Simulation summary

monoclinic Fe5O6 in P21 was studied in r2SCAN+U, where its bulk modulus K equals 165 GPa.
Within PBEsol, trigonal SrY5P2S4 in P-3m1 is found to have a bulk modulus K of 89 GPa.